DFT results

- restructured clean m-HfO2(001) after substituting 2 F for each of 11.4 O atoms per nm², removal of one surface atom as HfF4(g), 1.05 nm² supercell: r2SCAN+rVV10 (remark: not checked against measurements; a rebuilt layer, which a real surface needn't reach; an upper bound) removal energy at the easiest site found, with any ligands taken from the surface 6.56 eV
- C15 LuRh2, r2SCAN-optimized geometry: DFT-PBEsol ballistic conductance per unit area across the (001) plane 0.482 ×10¹⁵ S/m², ballistic conductance per unit area across the (110) plane 0.482 ×10¹⁵ S/m², ballistic conductance per unit area across the (111) plane 0.469 ×10¹⁵ S/m²
- AlMe2Cl adsorbed on bare cubic TaN(100), distorted, molecular adsorption, coverage 0.65 nm⁻²: r2SCAN+rVV10 (remark: the thin slab distorts; the surface is metastable, as it has a lower form) E_def,surf 0.40 eV, energy cost of distorting the adsorbate from its free geometry to its adsorbed geometry 0.94 eV, interaction energy between the distorted adsorbate and distorted surface -4.14 eV, nonlocal correlation contribution to the adsorption energy (dispersion) -0.47 eV
- InAs (F-43m) with Se on 1.56% of the As sites (2.8×10²⁰ cm⁻³), periodic array of neutral dopants, at the undoped r2SCAN+rVV10 lattice, no spin-orbit coupling: TASK on r2SCAN geometries (remark: not checked against measurements) doping-induced valence band edge shift (aligned at the host cores) -0.032 eV, spectral weight retained by the valence band edge 98 %, Se character at the top of the valence band 0.5 %, ΔEC on doping (host-core aligned) -0.047 eV, spectral weight retained by the conduction band edge 99 %, Se character of the CBM 0.7 %
- gas-phase electron-impact dissociative ionization e + WH2F → WHF⁺ + H + 2e: B2GP-PLYP-D3(BJ)//ωB97X-D3(BJ) (remark: not checked against measurements) 0 K thermochemical limit for the reaction 11.24 eV
- gas-phase reaction Hf(nBu)(NMe2)3 → HfH(NMe2)3 + C4H8, C4H8: 1-butene: r2SCAN-D4//PBE0-D3(BJ) (remark: not checked against measurements) ΔH‡ (298 K), one step 124.5 kJ/mol
- neutral C atom interacting with a neutral Pd atom in vacuum, lowest-energy electronic solution found, vs. two non-interacting atoms: scalar-relativistic MP2 (remark: not checked against measurements) V(r = 0.15 Å) 9087.4 eV, V(r = 0.2 Å) 5362.4 eV, V(r = 0.25 Å) 3379.0 eV, V(r = 0.3 Å) 2210.3 eV, V(r = 0.35 Å) 1501.1 eV, V(r = 0.4 Å) 1057.8 eV
- H-covered Ge(111), neutral As atom on Ge's site, 1.25 nm² cell: r2SCAN+rVV10 (remark: this method missed its lab check) segregation energy from the eighth atomic layer to the top atomic layer (negative if favourable) 0.13 eV, segregation energy from the eighth atomic layer to the second atomic layer (negative if favourable) 0.07 eV, segregation energy from the eighth atomic layer to the third atomic layer (negative if favourable) 0.05 eV, segregation energy from the eighth atomic layer to the fourth atomic layer (negative if favourable) 0.03 eV, segregation energy from the eighth atomic layer to the top atomic layer, with that site's H gone to the gas as ½ H2 (negative if favourable) -1.03 eV
- hydroxylated monoclinic ZrO2(-111), with 4.5 bridging OH per nm², MoO2Cl2 adsorbed on a full inhibitor layer of butylphosphonic acid (bound by BuPO3H2 + OH* → PC4H10O3* + H2O; 4.5 per nm²), 1.33 nm² cell: transition-state theory on ωB97M-V//r2SCAN+rVV10 (remark: not checked against measurements; the reference layer relaxed to a lower form; with estimated vibrations) common logarithm of k_des in s⁻¹ for the molecularly adsorbed species leaving intact at 250 °C 12.4
- diamond-cubic Ge, K(i) defect, in the lowest-energy configuration along its migration path: DFT-HSE06 (remark: the same calculation in r2SCAN missed its lab check) relaxation volume (charge state +1, electron reservoir at the VBM) 31.3 Å^3, relaxation volume for q = +1, EF at the CBM 39.4 Å^3
- amorphous SiO2 with a surface OH density of 4.1 nm⁻², etch step (*O)SiF3 + PF5(g) → *OPF4 + SiF4(g) (PF5 breaking the last Si-O back bond; once the site has reacted with 2 HF), surface Si with pre-reaction bonds to F of 1.56, 1.57 and 1.57 Å and to O of 1.60 Å, of which the 1.60 Å one breaks, lateral cell area 1.45 nm²: r2SCAN+rVV10 (remark: one patch of a glass that a learned potential made; one site of one small amorphous model; the surface is metastable, as it has a lower form) Si-F distance at the transition state (a bond that the reaction forms) 1.69 Å, O-P distance at the transition state (a bond that the reaction forms) 1.72 Å, scissile F–P bond length in the transition structure 2.00 Å, scissile Si–O bond length in the transition structure 1.97 Å
- H⁺ fragment ion production via e⁻ + GeH(NH2) → Ge(NH2) + H⁺ + 2e⁻ in the gas phase: r2SCAN-D4//ωB97X-D3(BJ) (remark: not checked against measurements) 0 K thermochemical limit for the reaction 16.46 eV